Simulation summary

| formula | space group | method | ε<sub>2</sub>^inter(0.5 eV) | ε<sub>2</sub>^inter(0.75 eV) | ε<sub>2</sub>^inter(1 eV) | ε<sub>2</sub>^inter(1.25 eV) | ε<sub>2</sub>^inter(1.5 eV) | ε<sub>2</sub>^inter(2 eV) |
|---|---|---|---|---|---|---|---|---|
| IrZnGa<sub>4</sub> | I4/mcm | r2SCAN meta-GGA | 75 | 63 | 47 | 25 | 20 | 15 |